{"formula": "aqueous [CdF2(H2O)4]", "case": "distorted octahedral, singlet", "xc": "ωB97M-V/SMD//B3LYP-D4 with no outer waters", "smallest Cd–F Wiberg bond index (WBI)": 0.14, "maximum Cd–F bond order (Wiberg)": 0.17, "lowest Cd–OH2 Wiberg bond index": 0.06, "WBI_max(Cd–OH₂)": 0.09}